* Zr2PdCu3In2 (P-4m2): MACE-MPA-0 (machine-learned potential) volume 17.1 Å³/atom